Computed values

InP/GaAs0.75Sb0.25 on InP(110)
functional: HSE06 with spin–orbit coupling
electron barrier from the first layer into the second: -0.151 eV
hole barrier from the first layer into the second: -0.733 eV
calculated first layer's gap: 1.384 eV
calculated second layer's gap: 0.501 eV

AlP(110) [F-43m] on Ga2AsP(112) [P-4m2] [zincblende (110)], fit 2
functional: r2SCAN+rVV10 with dielectric-dependent hybrid r2SCAN band edges
remark: not checked against measurements
valence offset (film less substrate): -1.05 eV
conduction offset (film less substrate): -0.35 eV

AlSb(110) covered by Mo5Si3
functional: DFT-r2SCAN
interface energy: 1.41 J/m²

interface between crystalline V3TiN4 and amorphous ZrO2, with 4.5 interfacial O atoms per nm²
functional: r2SCAN with HSE06 band edges
remark: a learned potential made the glass; doubtful
hole barrier: 2.801 eV

I41/amd YSi2(103) on Pnnm InS(010)
functional: r2SCAN+rVV10
remark: this method failed a lab check: work of separation
work of separation: 1.14 J/m²

ZrAl3(001) [I4/mmm] on top of BAs(110) [F-43m]
functional: r2SCAN+rVV10 with HSE06 band edges
remark: this method failed a lab check: a barrier's change between two metals on one substrate
electron barrier: 1.15 eV
hole barrier: 0.60 eV

ErAs(100) [Fm-3m]/LuIr2(100) [Fd-3m] stack
functional: r2SCAN+rVV10
work of separation: 2.24 J/m²
shortest distance across: 2.39 Å
contact potential: -0.75 eV

Ag(001)/Li2O(111)
functional: r2SCAN+rVV10
remark: this method failed a lab check: a work of adhesion's change between two substrates
work of separation: 0.66 J/m²
work of adhesion (at most twice the metal's surface energy): 0.66 J/m²
contact angle: 119 degrees

NdZn(100) [Pm-3m]/SrTa2O6(001) [Pnma] stack
functional: r2SCAN+rVV10
remark: this method failed a lab check: work of separation
work of separation: 1.77 J/m²

BeO(10-10) [P63mc]/BaMg2P2(10-11) [P-3m1] stack
functional: r2SCAN+rVV10
work of separation: 0.60 J/m²
shortest distance across: 2.09 Å
interface dipole: 0.25 eV

B in place of Si at the interface of CoSi2(001) on Si(001), sevenfold, 1.69×10¹⁴ per cm²
functional: DFT-HSE06
remark: another sort of site lies lower; an idealized interface; the same calculation in r2SCAN failed its lab check
electron barrier: 0.97 eV
hole barrier: 0.18 eV

Ca3Ti2O7(100) [Cmc21]/ZnSe(100) [F-43m] stack
functional: r2SCAN+rVV10
work of separation: 1.07 J/m²
shortest distance across: 1.92 Å
interface dipole: -2.15 eV

BaZrN2(001) [P4/nmm]/Si(100) [Fd-3m] stack
functional: r2SCAN+rVV10
shortest distance across: 1.71 Å
interface dipole: -2.67 eV

H as an interstitial at the interface of TiN(001) on In0.5Ga0.5As(001), 1.44×10¹⁴ per cm²
functional: DFT-HSE06
remark: the contact is strongly strained; an idealized interface; the same calculation in r2SCAN failed its lab check on Si and Ge
energy relative to the main interface site (as an interstitial, in the interior of In0.5Ga0.5As): 1.77 eV
energy relative to the main interface site (as an interstitial, in the interface): 0.00 eV
energy relative to the main interface site (as an interstitial, in the interior of TiN): 2.45 eV

vertical SnSb2Te4/Sb2Te2Se heterostructure of monolayers
functional: r2SCAN+rVV10
binding energy: 15.64 meV/Å²
spacing: 3.559 Å
interface dipole: -0.099 eV

NiSi2(110) [Fm-3m]/NdB3O6(10-1) [C2/c] stack
functional: r2SCAN+rVV10
remark: this method failed a lab check: work of separation
work of separation: 0.43 J/m²

Fe(110)/baddeleyite-type HfO2(−111)
functional: r2SCAN+rVV10
remark: this method failed a lab check: a work of adhesion's change between two substrates
work of separation: 1.69 J/m²
work of adhesion (at most twice the metal's surface energy): 1.69 J/m²
contact angle: 114 degrees

Al2O3(01-12) [R-3c]/YFeO3(110) [Pnma] stack
functional: r2SCAN+rVV10
work of separation: 2.20 J/m²
shortest distance across: 1.80 Å
interface dipole: 1.65 eV

amorphous Al0.7Hf0.3O1.2N0.3/ML MoS2
functional: r2SCAN with hybrid band edges
remark: a learned potential made the glass; this method failed its lab check
electron barrier: 2.07 eV
hole barrier: 1.207 eV

ZnSnSb2(110) [I-42d] on CdSnAs2(110) [I-42d]
functional: r2SCAN+rVV10
remark: not checked against measurements
valence offset (film less substrate): 0.58 eV
conduction offset (film less substrate): 0.63 eV

PbTiO3/BaTiO3 on PbTiO3(001)
functional: a dielectric-dependent hybrid with spin–orbit coupling
remark: this method failed a lab check: barrier for electrons
electron barrier from the first layer into the second: -0.110 eV

V3Pt on ZnO(000-1)
functional: DFT-r2SCAN
interface energy: -1.27 J/m²

Mg0.0625Cd0.125Zn0.8125O–ZnO heterointerface, strained to ZnO (10−10)
functional: HSE06 with spin–orbit coupling
remark: this method failed a lab check: barrier for holes
hole barrier from the first layer into the second: 0.029 eV

Ni(111)/baddeleyite-type HfO2(−111)
functional: r2SCAN+rVV10
spacing: 1.50 Å

I41/amd SrCu2O2(100) on R3m MoS2(0001)
functional: r2SCAN+rVV10
work of separation: 0.68 J/m²
shortest distance across: 2.20 Å
interface dipole: -0.71 eV

F-43m CdS(110) on Amm2 BaTiO3(010)
functional: r2SCAN+rVV10 with HSE06 band edges
valence offset (film less substrate): 1.35 eV
conduction offset (film less substrate): -0.06 eV

In(101) [I4/mmm] on top of La2O3(0001) [P-3m1]
functional: r2SCAN+rVV10 with HSE06 band edges
remark: this method failed a lab check: a barrier's change between two metals on one substrate
electron barrier: 2.06 eV
hole barrier: 3.22 eV

InAlAs2(110) covered by ScAg4
functional: r2SCAN with HSE06 band edges
remark: this method failed its lab check
electron barrier: 0.14 eV
hole barrier: 1.22 eV

CaF2(110) [Fm-3m] on PrAlO3(10-14) [R-3c]
functional: r2SCAN+rVV10 with HSE06 band edges
remark: 4f levels left out
valence offset (film less substrate): -2.78 eV
conduction offset (film less substrate): 1.27 eV

BaMoO4(001) [I41/a]/Cu2WS4(001) [I-42m] stack
functional: r2SCAN+rVV10
work of separation: 0.37 J/m²
shortest distance across: 3.04 Å
interface dipole: 0.28 eV

Cmc21 Sr2Nb2O7(010) on F-43m NbFeSb(100)
functional: r2SCAN+rVV10
work of separation: 1.24 J/m²
shortest distance across: 1.95 Å
interface dipole: 0.14 eV

PtS2(0001) [P-3m1]/InN(0001)A [P63mc] stack
functional: r2SCAN+rVV10
work of separation: 1.28 J/m²
shortest distance across: 1.57 Å